Calculated properties

Within PET-OMAD-S (machine-learned potential), Ca2 Ni6 P5 (I4/mmm) (pressure: 6 GPa) is found to have a volume of 12.7 Å³ per atom.
Within PET-OMat-S (machine-learned potential), Ge1 S2 Sb2 Te2 (Imm2) is found to have a volume of 29.2 Å³ per atom.
Within DFT-PBEsol, Ge1 In4 La3 (I4/mcm) ((110)-plane biaxial strain: -0.75%) is found to have a density of states within about 0.4 eV of the Fermi level of 0.622 states/eV per atom, an energy relative to the unstrained cell of 0.682 meV/atom and a mean in-plane stress, positive in tension of -0.420 GPa.
TiTaCSi (R3m) (at 6 GPa) was studied in DFT-PBE, where its density of states within about 0.2 eV of the Fermi level equals 0.564 states/eV per atom and its mean Fermi velocity equals 4.505 10⁵ m/s.
Ga1 In1 O3 (C2/m) was studied in DFT-PBEsol, where its lattice constant a equals 11.23 Å, its lattice constant b equals 3.147 Å, its lattice constant c equals 6.745 Å, its density equals 6.687 g/cm³, its mean distance to the nearest neighbour equals 1.971 Å and its β of the conventional cell equals 104.4 °.
Within DFT-PBEsol, ordered Sn<sub>0.4</sub>Ge<sub>0.3</sub>Si<sub>0.3</sub> (Imm2) (remark: doubtful: it includes the strain energy of another functional's geometry) is found to have a formation energy of 0.13 eV per atom.
Pb2TiSnO6 (P4/mmm) (at 5 GPa) was studied in PET-OMat-S (machine-learned potential), where its volume equals 12.9 Å³ per atom.
Within DFT-PBE, Cs7CrAs4 (Pmn21) is found to have a volume of 52.9 Å³ per atom.